First-principles data

Within r²SCAN+rVV10, RhKS2 (R-3m, #166) is found to have a calculated density of 4.35 g/cm^3, an E_compound − E_competing phases of -78 meV per atom and a cohesive energy of 4.18 eV/atom.

Within HSE (33% exchange) defect energies with mass action, phosphorus-doped ZnTe containing 10 mol% CdTe, with a dopant concentration of 10^17.9 cm⁻³, after growth in 10^−1 bar of hydrogen at 950 °C and anion share 0.48 followed by annealing at 400 °C is found to have a log₁₀ of the hole density in cm⁻³ of 17.78, a log10 of the compensating charge concentration in cm⁻³ of 13.27 and a supersaturation of the dopant of -0.601 eV.

F–Si–O–Si(NH)–NH2 surface dimer (ε = −1%) was studied in PBE, where its strain plus steric repulsion energy equals 0.64 eV per dimer and its IE equals 4.35 eV.

La3Ca (Pm-3m, #221) was studied in PBE, where its net magnetic moment μ equals 0.00 μ_B/atom.